First-principles data

[GFN1-xTB (tight binding)] GeSi₁₁ [Pmm2, #25], ε_[010] = +1%, uniaxial: harmonic mean of the directional hole effective masses = 0.295 m_0, energy difference ΔE with respect to the unstrained lattice = 0.825 meV per atom, uniaxial stress (+ tensile, − compressive) = 1.183 GPa
[r2SCAN+rVV10] TaVO₅ [P2₁/m, #11], 3 GPa: harmonic mean of the directional hole effective masses = 2.395 m_0
[PBEsol] InGa₄AlN₆ [R3, #146]: harmonic mean of the directional hole effective masses = 0.433 m_0
[WC] PbCdS₂ [P3m1, #156], 2 GPa (remark: doubtful): harmonic mean of the directional hole effective masses = 0.733 m_0